Nb2S8TaV, two-dimensional (2D) nanosheet, strained -2.4% along both in-plane axes / GGA-PBE / work function 5.4 eV